Computed values

compound & case & method & remark & result \\
\hline
Mo(cyclo[CCHCHCHCHCH])(CO)3 adsorbed on Mo(110) precovered with 11.4 O per nm² & 1.75 nm² surface supercell & rev-vdW-DF2 & the layer has a lower arrangement that the search missed & minimum Mo-Mo bond length between adsorbate and surface 2.72 Å; d$_{min}$(C–Mo), adsorbate C to surface Mo 2.39 Å; maximum Mo-C bond length within the adsorbate 2.40 Å; maximum C–C bond distance in the adsorbate 1.43 Å; maximum C-O bond length within the adsorbate 1.16 Å \\
Mo(HCl)(NH$_{2}$)Cl bound to the (001) face of β-Mo$_{2}$N terminated by both molybdenum and nitrogen & - & rev-vdW-DF2 & some starts fell apart, so it may be short-lived & minimum Mo-Mo bond length between adsorbate and surface 2.28 Å; d$_{min}$(Cl–Mo), adsorbate Cl to surface Mo 2.51 Å; d$_{min}$(N–Mo), adsorbate N to surface Mo 2.14 Å; maximum Mo-Cl bond length within the adsorbate 2.66 Å; d(Cl–H) in the adsorbate 1.31 Å; d(Mo–N) in the adsorbate 2.11 Å \\